{"formula": "rhombohedral B7P2As3Sb2", "sg": "R3m", "case": "+3.6% (11-20) biaxial strain", "xc": "HSE", "computed energy band gap [eV]": 0.68}